{"formula": "cubic Mg3 O4 V1", "sg": "Pm3̄m", "xc": "r2SCAN+U, with HSE06's ε∞", "highest Γ-point phonon frequency including LO–TO splitting [1/cm]": 706, "maximum principal refractive index n_max": 1.87}
{"formula": "monoclinic F5 Mg1 Mn1", "sg": "C2/c", "xc": "r2SCAN+U, with HSE06's ε∞", "highest Γ-point phonon frequency including LO–TO splitting [1/cm]": 757}
{"formula": "tetragonal Ca3 Fe2 O12 Si1 Zr2", "sg": "I4₁/acd", "xc": "r2SCAN, with HSE06's ε∞", "highest Γ-point phonon frequency including LO–TO splitting [1/cm]": 948, "maximum principal refractive index n_max": 1.94}
{"formula": "CuMg2V2O8", "sg": "P21/c", "xc": "r2SCAN+U, with HSE06's ε∞", "highest Γ-point phonon frequency including LO–TO splitting [1/cm]": 983, "Δn(0)": 0.307}
{"formula": "cubic O4 Ti1 V2", "sg": "Fd3̄m", "xc": "r2SCAN+U, with HSE06's ε∞", "highest Γ-point phonon frequency including LO–TO splitting [1/cm]": 760, "maximum principal refractive index n_max": 2.44}
{"formula": "Nb-1212 (Sr₂GdCu₂NbO₈)", "sg": "I4/mcm", "xc": "r2SCAN+U, with PBEsol+U's ε∞", "highest Γ-point phonon frequency including LO–TO splitting [1/cm]": 856}
{"formula": "manganese aluminate spinel", "xc": "r2SCAN+U, with HSE06's ε∞", "highest Γ-point phonon frequency including LO–TO splitting [1/cm]": 815, "Pekar factor 1/ε∞ − 1/ε_0": 0.194}
{"formula": "monoclinic Ca1 Cr1 La1 O6 Ti1", "sg": "Pc", "xc": "r2SCAN+U, with HSE06's ε∞", "highest Γ-point phonon frequency including LO–TO splitting [1/cm]": 766, "Pekar factor 1/ε∞ − 1/ε_0": 0.1661}
{"formula": "tetragonal Mn9 O16 Zn3", "sg": "P4̄m2", "xc": "r2SCAN, with HSE06's ε∞", "highest Γ-point phonon frequency including LO–TO splitting [1/cm]": 729}
{"formula": "Ba3NbO6", "sg": "P1", "xc": "r2SCAN+rVV10, with HSE06's ε∞", "highest Γ-point phonon frequency including LO–TO splitting [1/cm]": 751, "combined spectral width of the hyperbolic regions [1/cm]": 422}
{"formula": "hübnerite (manganese tungstate)", "xc": "r2SCAN+U, with HSE06's ε∞", "highest Γ-point phonon frequency including LO–TO splitting [1/cm]": 887}
{"formula": "monoclinic Cu4 K1 Mg1 O13 V3", "sg": "P2₁/m", "xc": "r2SCAN+U, with PBEsol+U's ε∞", "highest Γ-point phonon frequency including LO–TO splitting [1/cm]": 991}
{"formula": "monoclinic Ca1 Cr1 La1 O6 V1", "sg": "Pc", "xc": "r2SCAN+U, with HSE06's ε∞", "highest Γ-point phonon frequency including LO–TO splitting [1/cm]": 769, "Δn(0)": 0.634}
{"formula": "monoclinic Ca1 Fe1 La1 Mo1 O6", "sg": "P2₁", "xc": "r2SCAN+U, with HSE06's ε∞", "highest Γ-point phonon frequency including LO–TO splitting [1/cm]": 715}
{"formula": "monoclinic Co1 Ni2 O8 P2", "sg": "P2₁", "xc": "r2SCAN+U, with HSE06's ε∞", "highest Γ-point phonon frequency including LO–TO splitting [1/cm]": 1159}
{"formula": "rhombohedral B2 Ni1 O6 Pb1", "sg": "R3̄", "xc": "r2SCAN+U, with HSE06's ε∞", "highest Γ-point phonon frequency including LO–TO splitting [1/cm]": 1373}
{"formula": "monoclinic La1 O6 Ru1 Sr1 Zn1", "sg": "Pc", "xc": "r2SCAN, with HSE06's ε∞", "highest Γ-point phonon frequency including LO–TO splitting [1/cm]": 713, "Δn(0)": 0.251}
{"formula": "orthorhombic chromium vanadate", "xc": "r2SCAN, with HSE06's ε∞", "highest Γ-point phonon frequency including LO–TO splitting [1/cm]": 1010, "maximum principal refractive index n_max": 2.18}
{"formula": "tetragonal Mg4 O5 V1", "sg": "I4/m", "xc": "r2SCAN+U, with HSE06's ε∞", "highest Γ-point phonon frequency including LO–TO splitting [1/cm]": 705, "Pekar factor 1/ε∞ − 1/ε_0": 0.194}
{"formula": "monoclinic Ge2 Mg1 Ni1 O6", "sg": "C2/c", "xc": "r2SCAN+U, with HSE06's ε∞", "highest Γ-point phonon frequency including LO–TO splitting [1/cm]": 890, "maximum principal refractive index n_max": 1.86}
{"formula": "tetragonal Ca4 Mn1 Te5", "sg": "I4̄", "xc": "r2SCAN+rVV10, with HSE06's ε∞", "highest Γ-point phonon frequency including LO–TO splitting [1/cm]": 225}
{"formula": "triclinic Cs2 Fe2 Mo6 O24 Zr1", "sg": "P1̄", "xc": "r2SCAN+U, with HSE06's ε∞", "highest Γ-point phonon frequency including LO–TO splitting [1/cm]": 986, "maximum principal refractive index n_max": 1.84}
{"formula": "gadolinium aluminate perovskite", "xc": "r2SCAN, with HSE06's ε∞", "highest Γ-point phonon frequency including LO–TO splitting [1/cm]": 753, "Δn(0)": 0.162}
{"formula": "clinopyroxene CaCoSi₂O₆", "xc": "r2SCAN+U, with HSE06's ε∞", "highest Γ-point phonon frequency including LO–TO splitting [1/cm]": 1130, "Δn(0)": 0.389}